trigonal Al3PAs2 (P3m1), at 1 GPa by r2SCAN+D3(BJ) → volume 21.6 Å³ per atom
trigonal FeZn5Te6 (P3m1) by PBE → volume 29.3 Å³ per atom